First-principles data

* orthorhombic Ba2Ru2Ge (Immm), wavelength: 633, thickness: 10: PBEsol b* 1, chroma 2, flat-surface solar absorptance 41 %, daylight transmittance at a film thickness of 10 nm 26 %, width of the photon-energy interval showing hyperbolic behaviour 0.00 eV, polarization-dependent reflectance difference (633 nm) 18 points
* Mg6Ta2CdC (P-3m1): r²SCAN E_f -0.14 eV/atom
* I-Cu2WSe4: r2SCAN+rVV10 ρ_calc 6.33 g cm⁻³, cohesion energy 4.29 eV/atom
* tetragonal CsPb2Br5 (I4/mcm): r2SCAN+rVV10 static dielectric constant ε_0 33.3